Computed values

At the HSE06 level, SrIrO4 (C2/c) shows a calculated E_g (direct) of 1.92 eV.
According to r2SCAN, CuAu14Al (Amm2) has a density of states at the Fermi level of 0.29 per eV per atom.
At the r2SCAN level, MgTiPd2Cu2Al2 (P-4m2, tetragonal) shows a number of 3d electrons per titanium atom in filled states of 2.9, an occupied Ti 3d band center relative to the Fermi level of -2.20 eV, a number of 4d electrons per palladium atom in filled states of 9.3, an occupied Pd 4d band center relative to the Fermi level of -3.99 eV, a number of 3d electrons per copper atom in filled states of 9.7 and an occupied Cu 3d band center relative to the Fermi level of -3.47 eV.
According to r2SCAN+rVV10, C14H12O2 (P-1, triclinic) has a volume per atom of 10 Å³/atom.
At the r2SCAN level, LaMg2GaSn (I4mm) shows a ΔH_f of -0.5 eV atom⁻¹.
At the r2SCAN shifted to the HSE06 gap level, Li4Y3BiSe8 (R-3m, rhombohedral) shows a direct absorption edge (α = 1 μm⁻¹) of 3.01 eV, a calculated excess of the optical onset over the energy gap of 0.40 eV, a direct absorption edge (α = 10 μm⁻¹) of 3.48 eV, a direct optical absorption coefficient α at λ = 589 nm of 0.00 per μm and a limiting efficiency of a 0.5-micrometre-thick solar cell based on the direct absorption spectrum of 3.9 %.
At the r2SCAN level, Sr7ZrSi6O21 (R-3) shows a m_n* parallel to the (001) plane of 0.52 m_0 and a c-axis electron effective mass of 0.55 m_0.
According to r2SCAN, orthorhombic cesium perchlorate has a splitting of the top two valence bands of 0.00 eV.
According to r2SCAN shifted to the HSE06 gap, KEuAsO4 (P2_1/m, monoclinic) has a calculated excess of the optical onset over the energy gap of 0.23 eV, a direct absorption edge (α = 10 μm⁻¹) of 4.14 eV, a direct optical absorption coefficient α at λ = 589 nm of 0.69 per μm and a limiting efficiency of a 0.5-micrometre-thick solar cell based on the direct absorption spectrum of 18.4 %.
According to r2SCAN, Pt3As2 (C2/c, monoclinic) has an unscreened Drude plasma energy of 4.16 eV, a minimum principal-axis bare plasma energy ħω_p,min of 3.71 eV, a lowest volume plasmon energy E_p of 18.77 eV, a −ε′/ε″ (633 nm) of 0.21, a solar energy absorption of an opaque layer of 38 % and a fraction of daylight transmitted by a 10-nm-thick film of 22 %.
According to r2SCAN, TiCoPt6 (P4/mmm, tetragonal) has a magnitude of the Co spin magnetic moment with spin-orbit coupling of 2.36 μB, a magnitude of the Pt spin magnetic moment with spin-orbit coupling of 0.17 μB and a total spin moment (SOC included) of 3.27 μB per formula unit.
According to r2SCAN, Au7Sb3 (Immm, orthorhombic) has a resistivity–mean free path product along the worst axis of 16.6 ×10⁻¹⁶ Ω m².
According to r2SCAN, La3Pt2Ga3 (Cmcm) has a calculated VBM–CBM gap of 0.0 eV.
At the r2SCAN level, La2Pt4SbAs3 (P-4m2) shows a La 5d contribution to N(E_F) in states per eV per La atom of 0.28, a La 4f contribution to N(E_F) in states per eV per La atom of 0.072, a Pt 5d contribution to N(E_F) in states per eV per Pt atom of 0.21, a Sb 5s contribution to N(E_F) in states per eV per Sb atom of 0.033, a Sb 5p contribution to N(E_F) in states per eV per Sb atom of 0.17 and an As 4s contribution to N(E_F) in states per eV per As atom of 0.035.
At the r2SCAN+rVV10 level, Hg11Ga4As4Br16 (C2/m, monoclinic) shows a Bader volume averaged over Hg sites of 30.7 Å^3, a Bader volume averaged over Ga sites of 12.5 Å^3, a Bader volume averaged over As sites of 24.2 Å^3 and a Bader volume averaged over Br sites of 38.1 Å^3.
At the r2SCAN level, La6AgAu5 (Immm, orthorhombic) shows a lightness (L*) of 84, an a* coordinate in CIELAB color space of -9, a CIE b* of 14 and a CIELAB chroma C* of 17.
At the r2SCAN level, NaCm(CO3)2 (Pmc21) shows an energy above the ground-state hull of 0.0 meV/atom, an energy of cohesion of 5.94 eV atom⁻¹, a density ρ of 5.67 g cm⁻³, a net magnetic moment of 0.00 μB per formula unit and a heat of formation with spin-orbit effects included of -2.213 eV atom⁻¹.
According to r2SCAN, ScMnRu (Imma, orthorhombic) has a slope of ln(magnetic moment) vs. ln(volume) of 1.02 and a bulk modulus (K) of 131 GPa.
According to r2SCAN, BaPtRuO6 (P312) has a site-projected magnetic moment of Pt of -0.07 μB, a site-projected magnetic moment of Ru of 1.17 μB and a site-projected magnetic moment of O of 0.08 μB.
At the r2SCAN+rVV10 level, SrSnSeS (Pmm2, orthorhombic) shows a number of 5s electrons per tin atom in filled states of 1.9, a centre of gravity of the occupied Sn 5s states with respect to the top of the valence band of -6.14 eV, a number of 5p electrons per tin atom in filled states of 1.8, a number of 4p electrons per selenium atom in filled states of 5.1, a centre of gravity of the occupied Se 4p states with respect to the top of the valence band of -2.96 eV and a number of 3p electrons per sulfur atom in filled states of 4.9.
According to r2SCAN, Ba2CoCuN (P4/mmm, tetragonal) has a Ba 5d contribution to N(E_F) in states per eV per Ba atom of 0.65, a Co 3d contribution to N(E_F) in states per eV per Co atom of 0.39, a Cu 3d contribution to N(E_F) in states per eV per Cu atom of 0.040 and a N 2p contribution to N(E_F) in states per eV per N atom of 0.066.
According to r2SCAN, Rh2Te3 (R-3c, rhombohedral) has an average Rh Bader charge of -0.15 e and an average Te Bader charge of 0.10 e.
At the HSE06 level, Cs2Mg(SCN)4·2H2O (C2/c, monoclinic) shows a calculated VBM–CBM gap of 5.1 eV.
According to r2SCAN, Pt5Al (Cmmm, orthorhombic) (remark: metallic, and in good metals electrons carry most of the heat) has a Pugh ratio (K/G) of 3.19, a longitudinal acoustic velocity of 4.39 km/s, a transverse sound velocity of 2.06 km/s, an average speed of sound of 2.32 km/s, a Θ_D of 281 K and an amorphous limit of the lattice thermal conductivity of 0.78 W m-1 K-1.
According to r2SCAN, Sr8Ag (I4/mmm, tetragonal) has a nearest-neighbour Sr–Ag distance of 3.67 Å and a nearest-neighbour spacing d(Sr–Sr) of 3.97 Å.
According to r2SCAN, ScHf2Co3 (P4/mmm, tetragonal) has a density of states at the Fermi level of 0.36 per eV per atom.
According to r2SCAN, Pd12Cu5Au (C2/m, monoclinic) has a nearest-neighbour spacing d(Pd–Pd) of 2.61 Å, a nearest-neighbour Pd–Cu distance of 2.67 Å and a nearest-neighbour Pd–Au distance of 2.73 Å.
At the r2SCAN level, RuRhIn2 (Fm-3m) shows a volume per atom of 16 Å³/atom.
At the r2SCAN level, Ba2SrLaO4 (P2/m, monoclinic) shows a calculated VBM–CBM gap of 0.0 eV.
According to r2SCAN, Mg3MnAu4 (P4/mmm, tetragonal) has a density of states at the Fermi level of 0.31 per eV per atom.
At the r2SCAN with spin–orbit coupling level, RbLi2(BH4)3 (P6_222, hexagonal) shows an electronic band gap at the r2SCAN+SOC level of 6.93 eV.
According to HSE06, Ba5As9 (Fdd2, orthorhombic) has a calculated VBM–CBM gap of 0.0 eV.